First-principles data

Within HSE06 ΔSCF on r2SCAN+rVV10 geometries, an F atom (bonded to 2 Hf of the surface) of reacted XeF2 (split into Xe (with no bond to the surface) and 2 × F (on Hf)) on F/a-HfO₂ at 6.7 F atoms nm⁻² (surface concentration Γ = 0.84 nm⁻²) (remark: not checked against measurements; one small patch, and a learned potential made the glass; the surface is metastable, as it has a lower form; other products may be lower) is found to have a chemical shift ΔEb of the fluorine 1s binding energy relative to fluorine bonded to xenon in XeF₂ vapour of 0.32 eV. An F atom (in C4F5; bonded to C; F-C 1.36 Å) of reacted hexafluorobutadiene (split into C4F5 (on Si) and F (on Si)) on H/Si(100)-(2×1) (1 ML, one H per dimer atom) (surface concentration Γ = 0.85 nm⁻²) was studied in PBEsol ΔSCF on r2SCAN+rVV10 geometries (remark: not checked against measurements; other products may be lower), where its F 1s binding energy shift with respect to the F–C (1.35 Å) F of the free C₄F₆ molecule equals -1.96 eV. An F atom (bonded to 2 W of the surface; one of 2 alike) of reacted hexafluorobutadiene (split into 3 × F (on W) and C4F3 (on W)) on pristine W(110) (surface concentration Γ = 0.88 nm⁻²) was studied in PBEsol ΔSCF on r2SCAN+rVV10 geometries (remark: not checked against measurements; other products may be lower), where its core-level F 1s binding-energy shift (relative to F bonded to C in gaseous C4F6, a weighted mean over 6 such atoms, after adding the adsorbate-free surface's work function) equals -5.02 eV. Within PBEsol ΔSCF on r2SCAN+rVV10 geometries, an F atom (bonded to Si of the surface) of reacted SF4 (split into F3S (on Ge) and F (on Si)) on Si0.5Ge0.5(100)-(2×1), with one H on each dimer atom (coverage 0.82 per nm²) (remark: not checked against measurements; one random arrangement of the alloy; other products may be lower) is found to have a core-level F 1s binding-energy shift relative to F bonded to S in gaseous SF₄, a mean over 4 such atoms of -3.71 eV. An F atom (bonded to 3 Y of the surface) of reacted MoF6 (split into F5Mo (on O and Y) and F (on Y)) on (111)-oriented bixbyite Y₂O₃ with a bare surface (surface concentration Γ = 0.52 nm⁻²) was studied in r2SCAN ΔSCF on r2SCAN+rVV10 geometries (remark: not checked against measurements; other products may be lower), where its chemical shift ΔEb of the fluorine 1s binding energy relative to fluorine bonded to molybdenum in MoF₆ vapour equals -4.43 eV, its initial-state term of ΔEB(F 1s) relative to F attached to Mo in MoF₆ gas equals -3.62 eV and its final-state contribution to the F 1s core-level shift relative to F bonded to Mo in gas-phase MoF₆ equals -0.81 eV. Within RPBE ΔSCF on r2SCAN+rVV10 geometries, an F atom (in C4F2; bonded to C; one of 2 alike) of reacted hexafluorobutadiene (split into C4F2 (on N and Ta) and 4 × F (on Ta)) on distorted form of the adsorbate-free c-TaN(100) surface (surface concentration Γ = 0.65 nm⁻²) (remark: not checked against measurements; the thin slab distorts; the surface is metastable, as it has a lower form; the slab is probably too thin, so it may be 0.4 eV off; other products may be lower) is found to have a core-level F 1s binding-energy shift (relative to F bonded to C in gaseous C4F6, a weighted mean over 6 such atoms, after adding the adsorbate-free surface's work function) of -4.42 eV. Within r2SCAN ΔSCF on r2SCAN+rVV10 geometries, an F atom (bonded to Zr of the surface; accepting an H bond from O; one of 2 alike) of reacted ClF3 (split into ClF (on O) and 2 × F (on Zr)) on hydroxylated monoclinic ZrO2(-111), with 4.5 bridging OH per nm² (coverage 0.75 per nm²) (remark: not checked against measurements; other products may be lower) is found to have a core-level F 1s binding-energy shift relative to F bonded to Cl in gaseous ClF₃, a mean over 3 such atoms of -4.57 eV, a F 1s initial-state CLS relative to the F bonded to Cl in the free ClF₃ molecule, mean of 3 such atoms of -3.21 eV and a ΔEFS(F 1s) relative to the mean over 3 F atoms bonded to Cl in gaseous ClF₃ of -1.36 eV. An F atom (in F5W; bonded to W; F-W 1.83 Å; one of 2 alike) of reacted WF6 (split into F5W (on In and O) and F (on In)) on bare bixbyite In2O3(111) (coverage 0.56 per nm²) was studied in HSE06 ΔSCF on r2SCAN+rVV10 geometries (remark: not checked against measurements; other products may be lower; less sure, as electrons probably drifted into a level that the hole pulls down), where its chemical shift ΔEb of the fluorine 1s binding energy relative to fluorine bonded to tungsten in WF₆ vapour equals -1.80 eV. An F atom (bonded to Si; one of 2 alike) of intact adsorbed SiF2 on bare NiSi(010), in the setting Pnma, whose b is the shortest axis (coverage 0.89 per nm²) was studied in r2SCAN ΔSCF on r2SCAN+rVV10 geometries (remark: not checked against measurements; the thin slab distorts; the surface is metastable, as it has a lower form; at best metastable, as a reacted form is lower), where its ΔBE(F 1s) vs. F bonded to Si in SiF₂(g) (adsorbate-free surface work function Φ added) equals -2.86 eV, its F 1s BE shift, initial-state part (adsorbate-free surface WF added, reference: F bonded to Si in gas-phase SiF₂) equals -0.35 eV and its F 1s BE shift due to final-state effects, referenced to F bound to Si in SiF₂ vapor (WF of the adsorbate-free surface added to the BE) equals -2.51 eV. The Al-F pair (Al_Mg–F_O) in magnesium oxide in Fm3̄m, cubic (charge 0, atom: F with 5 Mg at 1.81 to 2.36 Å, part of the defect) was studied in PBEsol ΔSCF on r2SCAN geometries (remark: such values missed their lab check, which had only other elements), where its F 1s binding energy minus that of fluorine substituting for oxygen in charge state +1 equals -2.13 eV. Within PBEsol ΔSCF on r2SCAN+rVV10 geometries, an F atom (bonded to W) of intact adsorbed WF6 on pristine Co(0001) (surface concentration Γ = 1.19 nm⁻²) (remark: not checked against measurements; partly dissociated, with a bond stretched by over 18%) is found to have a ΔBE(F 1s) vs. F bonded to W in WF₆(g) (adsorbate-free surface work function Φ added) of -4.38 eV. An F atom (bonded to Ta, and to Ru of the surface) of intact adsorbed TaF5 on Ru(0001)-(2×2) with 0.25 ML of O in hcp sites (surface concentration Γ = 0.99 nm⁻²) was studied in RPBE ΔSCF on r2SCAN+rVV10 geometries (remark: not checked against measurements), where its ΔEB(F 1s) + Φ(adsorbate-free surface), relative to the average over 5 F bonded to Ta in gaseous TaF₅ equals -3.40 eV.